Computed values

r2SCAN+rVV10 gives initially clean GaN(10$\bar{1}$0) with 9.1 adsorbed HCl molecules per nm² (0.99 nm² supercell) (remark: a rebuilt layer, which a real surface needn't reach; from a provisional projection) an initial-state average ICOHP of the back bonds to Ga left unbroken, for surface N that gains 1 added H neighbours of -6.60 eV and a back-bond strength as mean ICOHP after modification, intact N–Ga bonds of surface N bonded to 1 added H of -5.69 eV. harmonic transition-state theory on optB88-vdW//rev-vdW-DF2 gives the reaction SiF3CH3* → SiF2CH3* + F* on Si-terminated C49-TiSi2(021) (axes a < c < b) (remark: the same calculation in rev-vdW-DF2 missed its lab check on barriers; DFT didn't follow the whole path) a log10 k$_{fwd}$ (s⁻¹) at 200 °C of 4.8, a log10 k$_{fwd}$ (s⁻¹) at 300 °C of 6.0, a log10 k$_{fwd}$ (s⁻¹) at 400 °C of 6.8, a log10(k$_{rev}$/s⁻¹) at 300 °C, per site at unit coverages of 4.5 and a log10 of the reactive uptake coefficient per gas-surface collision at T = 300 °C of -6.6.